DFT results

Compound, Space group, Case, Method, Remark, Result
AgNiBa2N, "P4/mmm, tetragonal", -, r²SCAN, -, ρλ figure of merit for c-axis transport 14.26 10⁻¹⁶ Ω m²
ZnTiZr, "P4/nmm, tetragonal", on the lattice of ZrTiCu, r²SCAN, -, ρλ figure of merit for c-axis transport 20.05 10⁻¹⁶ Ω m²
SnInAuPd2, "P3m1, trigonal", -, r²SCAN, -, ρλ figure of merit for c-axis transport 14.21 10⁻¹⁶ Ω m²
AlAu5, "P-62m, hexagonal", -, PBEsol, -, ρλ figure of merit for c-axis transport 8.072 10⁻¹⁶ Ω m²
GaY3N, "Pm-3m, cubic", +1.6% uniaxial strain along [001], r²SCAN, -, ρλ figure of merit for c-axis transport 21.75 10⁻¹⁶ Ω m²; strain energy per atom 3.062 meV per atom; uniaxial stress (tension positive) 2.806 GPa
PtRuW2, "P4/mmm, tetragonal", -, SOGGA, -, ρλ figure of merit for c-axis transport 9.265 10⁻¹⁶ Ω m²
Mg2Au2Y, "I4/mmm, tetragonal", on the lattice of YAu2Al2, r²SCAN, -, ρλ figure of merit for c-axis transport 12.10 10⁻¹⁶ Ω m²
Ca2PtN2, I4/mmm, -, r²SCAN, -, ρλ figure of merit for c-axis transport 10.37 10⁻¹⁶ Ω m²
ZnRuNb, "P63/mmc, hexagonal", -, PBEsol, -, ρλ figure of merit for c-axis transport 5.827 10⁻¹⁶ Ω m²
Ru5Pt, P-62m, -, BEEF-vdW, -, ρλ figure of merit for c-axis transport 5.914 10⁻¹⁶ Ω m²
Ga2YSi2, "P-3m1, trigonal", -, r²SCAN, doubtful, ρλ figure of merit for c-axis transport 40.62 10⁻¹⁶ Ω m²
Au5Sc, "P4/mmm, tetragonal", on the lattice of YAu5, r²SCAN, -, ρλ figure of merit for c-axis transport 12.78 10⁻¹⁶ Ω m²
RuNiLaSi2, "I-4m2, tetragonal", on the lattice of LaNiRuGe2, PBEsol, -, ρλ figure of merit for c-axis transport 10.24 10⁻¹⁶ Ω m²
NiHfSc, "P4/nmm, tetragonal", on the lattice of YHfNi, r²SCAN, -, ρλ figure of merit for c-axis transport 15.91 10⁻¹⁶ Ω m²
Rh2Ir3La, "P6/mmm, hexagonal", -, r²SCAN, -, ρλ figure of merit for c-axis transport 6.499 10⁻¹⁶ Ω m²
ZnBa2, "I4/mcm, tetragonal", -, r²SCAN, -, ρλ figure of merit for c-axis transport 18.91 10⁻¹⁶ Ω m²
Zn3Ni2Nb, "P4/mmm, tetragonal", -, r²SCAN, -, ρλ figure of merit for c-axis transport 14.31 10⁻¹⁶ Ω m²
Zn2WTi3, "P4/mmm, tetragonal", on the lattice of Ti3WAl2, r²SCAN, -, ρλ figure of merit for c-axis transport 30.95 10⁻¹⁶ Ω m²